Calculated properties

* Mg4Co2Zn3Cd3 (R-3m), 1 + 1 superlattice: optPBE-vdW mean density of states in a window of roughly ±0.4 eV centred on E_F 0.527 states/eV per atom, spin polarization near the Fermi level -10.24 %, maximum site-projected spin moment 0.523 μ_B
* AuSF (C2/m): LDA formation enthalpy -0.50 eV/atom
* Cr2CoB2 (Immm): r²SCAN unit cell dimension a 3.008 Å, lattice parameter b 4.343 Å, c-axis lattice parameter 6.586 Å, density ρ 7.122 g cm⁻³, mean nearest-neighbour distance 1.967 Å, average distance d_avg from Co to the 4 nearest atoms 1.988 Å
* BaAg2Sb2 (I4/mmm): r²SCAN atomic volume 27.8 Å3/atom
* Ti2CuAl2 (I4mm): MACE-MPA-0 (machine-learned potential) shear modulus (VRH average) 69.38 GPa, aggregate Young's modulus Y (VRH) 176.9 GPa, c11 199.2 GPa, c12 73.53 GPa, c13 111.5 GPa, c33 194.3 GPa
* Pd6CuAuIn2 (C2), SL with (m, n) = (1, 1): HSE06 atomic volume 15.9 Å3/atom
* Sc2ZnS (Cmcm): PBEsol atomic volume 18.0 Å3/atom
* ScNiGa (Imma): HSE06 mean density of states in a window of roughly ±0.4 eV centred on E_F 0.449 states/eV per atom
* Sr2MnZnO2Se2 (P3m1): N12-SX R at 589 nm 14.79 %, refractive index at a wavelength of 589 nm 2.250, optical constant k at λ = 589 nm 0.008, refractive index at a wavelength of 193 nm 2.541, optical constant k at λ = 193 nm 1.161
* PbSeS (P21212), SL with (m, n) = (2, 2): HLE16 photon energy at which the absorption coefficient reaches 10 μm⁻¹ 1.971 eV, R at 589 nm 26.05 %, refractive index at a wavelength of 589 nm 2.949, optical constant k at λ = 589 nm 0.598, refractive index at a wavelength of 193 nm 1.220, optical constant k at λ = 193 nm 1.480
* MoMnCoGa (F-43m): MACE-MPA-0 (machine-learned potential) formation enthalpy -0.09 eV/atom
* HfTi6In (P-6m2): r²SCAN density ρ 6.548 g cm⁻³, mean nearest-neighbour distance 2.921 Å, unit cell dimension a 5.976 Å, c-axis lattice parameter 4.760 Å, average distance d_avg from Ti to the 12 nearest atoms 2.961 Å
* MoW3 (Immm): MS0 computed bandgap 0.00 eV
* Eu2HFCl2 (P-4m2), SL with (m, n) = (1, 1): HSE06 magnetic moment per atom 2.33 μB per atom
* Mn2SSe2, sheet: SOGGA mean density of states in a window of roughly ±0.2 eV centred on E_F 0.458 states/eV per atom, spin polarization near the Fermi level 29.96 %, maximum site-projected spin moment 3.725 μ_B
* Nb2NiRu (Pmma), SL with (m, n) = (4, 4): r²SCAN average distance d_avg from Ni to the 14 nearest atoms 2.850 Å
* TaTiIr2Rh2Zn2 (P-4m2), SL with (m, n) = (1, 1): r²SCAN formation enthalpy -0.73 eV/atom
* Mg2SeS (Pmc21), SL with (m, n) = (1, 1): HSE06 orientationally averaged effective hole mass (harmonic average) 0.700 m0
* Ag2BrI, 2D form, bilayer, 180° twist, I on top of Br: r2SCAN+D3(BJ) unit cell dimension a 4.375 Å, mean nearest-neighbour distance 2.775 Å, distance between the outermost atomic planes 11.95 Å, center-to-center interlayer distance 7.880 Å
* TaNbIr6 (P-3m1), SL with (m, n) = (2, 2): r²SCAN density ρ 19.91 g cm⁻³, mean nearest-neighbour distance 2.739 Å, unit cell dimension a 5.551 Å, c-axis lattice parameter 8.920 Å, average distance d_avg from Nb to the 12 nearest atoms 2.768 Å, average distance d_avg from Ta to the 12 nearest atoms 2.768 Å
* MnCoGe (P63/mmc): PBEsol formation enthalpy -0.23 eV/atom
* Zr2TaSb (P4/mmm): OFR2 formation enthalpy -0.38 eV/atom
* Cs2Au2TeSe (Amm2), SL with (m, n) = (1, 1): HSE06 density ρ 5.774 g cm⁻³, mean nearest-neighbour distance 2.885 Å, unit cell dimension a 7.467 Å, lattice parameter b 7.548 Å, c-axis lattice parameter 8.841 Å, average distance d_avg from Te to the 2 nearest atoms 2.589 Å
* Sc4CoZnAl2 (R-3m): r²SCAN computed bandgap 0.00 eV